Calculated properties

Calculations on CdHgZnS3 (Imm2) (+4.5% [001]/[100] shear strain) with LDA yield a conduction-band effective mass of 0.08 m₀. Calculations on a free-standing 2D crystal of Pt3SeS5 (in-plane εxx = εyy = +2.25%) with PBEsol yield a calculated minimum vertical band gap of 1.652 eV.